We ran r²SCAN on HSE06 geometries on interstitial W in wurtzite GaN (space group P63mc) (charge +2, spin 1, about Cs symmetry, nucleus: Ga with 4 N at 1.92 to 1.97 Å, 3.29 Å from the atom with the most spin, mean of 2 alike) (remark: the sign means little, as η is near 1) and found that its ⁶⁹Ga quadrupolar coupling constant C<sub>Q</sub> is 12.5 MHz.